Bi2CuO4 (P4/ncc) / r2SCAN+U / shear modulus G: 28 GPa / modulus of elasticity: 72 GPa
CaIn3 (P63/mmc) / r2SCAN+rVV10 / shear modulus G: 9 GPa / modulus of elasticity: 25 GPa